First-principles data

At the revTPSS level, orthorhombic ZrMo3Fe3Ge6 (Cmm2) (+3.6% shear strain between [010] and [100]) (remark: not the ground state) shows a magnetic moment of 0.6 μB/atom.